Task: estimate the DFT-PBEsol result for trigonal PdTeSe(11-20) surface (P3m1, No. 156) (3.9-Å-thick slab) (remark: doubtful).
Answer: DOS near E<sub>F</sub> (about ±0.2 eV) 0.340 states/eV per atom

Q: What does DFT-PBE give for anti-ThCr2Si2-type Ce2BiO2 (I4/mmm)?
A: The DOS near E<sub>F</sub> (about ±0.2 eV) is 2.129 states/eV per atom, the spin polarization near the Fermi level is 85.33 % and the maximum spin magnetic moment on a single atom is 0.637 Bohr magnetons.

Task: estimate the DFT-PBE result for monoclinic TiMoAl<sub>6</sub>(0 1 0) surface (C2/m, No. 12) (5.7-Å-thick slab).
Answer: DOS near E<sub>F</sub> (about ±0.2 eV) 0.638 states/eV per atom

Q: What does PBE+U give for a (100) thin film of VO<sub>2</sub> (≈9 Å thick, O → Se substitution at the outermost O sites)?
A: The DOS near E<sub>F</sub> (about ±0.2 eV) is 0.197 states/eV per atom, the spin polarization near the Fermi level is 77.05 % and the maximum spin magnetic moment on a single atom is 1.508 Bohr magnetons.